First-principles data

MnWPt10 (C2/m)
functional: DFT (PBEsol)
remark: not the ground state; doubtful
D(E) averaged from about 0.4 eV below to about 0.4 eV above E_F: 0.937 states/eV per atom
enthalpy of mixing ΔH_mix from the Cmmm end members WPt5 and MnPt5: -13.66 meV per atom

Ga6N2P3As (#156), (0001) in-plane biaxial strain of +1%
functional: HISS
D(E) averaged from about 0.4 eV below to about 0.4 eV above E_F: 0.021 states/eV per atom
total energy per atom referenced to zero strain: 2.536 meV per atom
average in-plane normal stress (+ tensile, − compressive): 2.314 GPa

ThSiSe (#139)
functional: DFT (PBEsol)
D(E) averaged from about 0.4 eV below to about 0.4 eV above E_F: 0.228 states/eV per atom

Nb3C2P (#194)
functional: N12
D(E) averaged from about 0.4 eV below to about 0.4 eV above E_F: 0.430 states/eV per atom

Ti4AsPS4 (P2/m)
functional: HISS
D(E) averaged from about 0.4 eV below to about 0.4 eV above E_F: 0.345 states/eV per atom

Ti3AlCo4 (#229)
functional: MS2
D(E) averaged from about 0.4 eV below to about 0.4 eV above E_F: 0.469 states/eV per atom
spin polarization near the Fermi level: 76.35 %
maximum spin magnetic moment on a single atom: 1.112 Bohr magnetons

Ba3CaRu2O9 (P-3m1)
functional: HSE06 hybrid DFT
D(E) averaged from about 0.4 eV below to about 0.4 eV above E_F: 0.438 states/eV per atom

AlCu (P21/m)
functional: AM05
D(E) averaged from about 0.4 eV below to about 0.4 eV above E_F: 0.263 states/eV per atom
isotropically averaged Drude plasma energy: 8.174 eV
product of resistivity and electron mean free path, averaged over directions: 8.802 10⁻¹⁶ Ω m²

HfCu4Zn (#216)
functional: DFT (PBEsol)
D(E) averaged from about 0.4 eV below to about 0.4 eV above E_F: 0.275 states/eV per atom
modulus of rigidity (Hill average): 72.13 GPa
Young's modulus (Voigt–Reuss–Hill average): 187.6 GPa
elastic constant C11: 229.3 GPa
elastic constant C12: 120.7 GPa
elastic constant C44: 87.19 GPa

HfNbN2 (P-3m1), 2 + 2 superlattice
functional: rMGGAC
D(E) averaged from about 0.4 eV below to about 0.4 eV above E_F: 0.232 states/eV per atom

YTiB4 (#51), 2:2 superlattice
functional: HSEsol
D(E) averaged from about 0.4 eV below to about 0.4 eV above E_F: 0.194 states/eV per atom

ZrTi (P-6m2), 3 + 3 superlattice
functional: HSE06 hybrid DFT
D(E) averaged from about 0.4 eV below to about 0.4 eV above E_F: 0.746 states/eV per atom

HfPt (#129)
functional: AM05
D(E) averaged from about 0.4 eV below to about 0.4 eV above E_F: 0.805 states/eV per atom

Co2RhNi3Mg6 (#71)
functional: DFT-LDA
D(E) averaged from about 0.4 eV below to about 0.4 eV above E_F: 0.934 states/eV per atom

AlIn2Se2S2 (#12)
functional: HSE06 hybrid DFT
D(E) averaged from about 0.4 eV below to about 0.4 eV above E_F: 0.203 states/eV per atom
modulus of rigidity (Hill average): 30.27 GPa
Young's modulus (Voigt–Reuss–Hill average): 76.38 GPa
Γ-point frequency of the computational cell's topmost phonon branch: 269.8 cm-1
enthalpy of mixing ΔH_mix from the C2/m end members In3Se2S2 and Al3Se2S2: 43.06 meV per atom
Poisson's ratio from the Hill-averaged bulk and shear moduli: 0.262

ScGe (#11)
functional: r2SCAN meta-GGA
D(E) averaged from about 0.4 eV below to about 0.4 eV above E_F: 0.473 states/eV per atom
Γ-point frequency of the computational cell's topmost phonon branch: 267.6 cm-1

ordered Sr0.25Ca0.75AuSb (#42)
functional: DFT (PBEsol)
D(E) averaged from about 0.4 eV below to about 0.4 eV above E_F: 0.319 states/eV per atom
Γ-point frequency of the computational cell's topmost phonon branch: 189.3 cm-1

NbCoPd (#44)
functional: DFT (PBEsol)
D(E) averaged from about 0.4 eV below to about 0.4 eV above E_F: 0.910 states/eV per atom
Γ-point frequency of the computational cell's topmost phonon branch: 239.3 cm-1

TiNb5C3 (#157)
functional: r2SCAN meta-GGA
D(E) averaged from about 0.4 eV below to about 0.4 eV above E_F: 0.535 states/eV per atom
Γ-point frequency of the computational cell's topmost phonon branch: 647.1 cm-1

TiCu2 (#63)
functional: r²SCAN+rVV10
D(E) averaged from about 0.4 eV below to about 0.4 eV above E_F: 0.534 states/eV per atom

W2S3Se (Imm2)
functional: optB88-vdW
D(E) averaged from about 0.4 eV below to about 0.4 eV above E_F: 0.454 states/eV per atom

Lu2InSn3O6 (#12), (010) in-plane biaxial strain of -3%
functional: HSEsol+SOC
D(E) averaged from about 0.4 eV below to about 0.4 eV above E_F: 0.108 states/eV per atom
average in-plane normal stress (+ tensile, − compressive): -7.555 GPa

Pt8NiAu (#83)
functional: SCAN
D(E) averaged from about 0.4 eV below to about 0.4 eV above E_F: 0.957 states/eV per atom
spin polarization near the Fermi level: -4.17 %
maximum spin magnetic moment on a single atom: 1.314 Bohr magnetons

LaGdGa2Al6 (#38)
functional: DFT (PBEsol)
D(E) averaged from about 0.4 eV below to about 0.4 eV above E_F: 0.672 states/eV per atom
spin polarization near the Fermi level: -31.47 %
modulus of rigidity (Hill average): 28.05 GPa
Young's modulus (Voigt–Reuss–Hill average): 75.05 GPa
Γ-point frequency of the computational cell's topmost phonon branch: 376.8 cm-1
maximum spin magnetic moment on a single atom: 6.981 Bohr magnetons

Hf2WAu (Cmmm)
functional: SOGGA
D(E) averaged from about 0.4 eV below to about 0.4 eV above E_F: 0.754 states/eV per atom

Cs2RbZn3H9 (#166)
functional: vdW-DF2
D(E) averaged from about 0.4 eV below to about 0.4 eV above E_F: 0.080 states/eV per atom

Y2O (#70)
functional: HSE06 hybrid DFT
D(E) averaged from about 0.4 eV below to about 0.4 eV above E_F: 0.455 states/eV per atom

Ga2Al3O8 (#12), (010) in-plane biaxial strain of +1%
functional: HSE06 hybrid DFT
D(E) averaged from about 0.4 eV below to about 0.4 eV above E_F: 0.296 states/eV per atom
total energy per atom referenced to zero strain: 2.264 meV per atom
average in-plane normal stress (+ tensile, − compressive): 3.593 GPa

YTiGe (#129)
functional: vdW-DF3-opt1
D(E) averaged from about 0.4 eV below to about 0.4 eV above E_F: 1.060 states/eV per atom

WZnAl2 (Fmmm)
functional: HSE06 hybrid DFT
D(E) averaged from about 0.4 eV below to about 0.4 eV above E_F: 0.057 states/eV per atom

ordered Ta0.5Nb0.5As0.5P0.5 (#44)
functional: DFT (PBEsol)
D(E) averaged from about 0.4 eV below to about 0.4 eV above E_F: 0.212 states/eV per atom

BaPdSiGe2 (#42)
functional: WC
D(E) averaged from about 0.4 eV below to about 0.4 eV above E_F: 0.349 states/eV per atom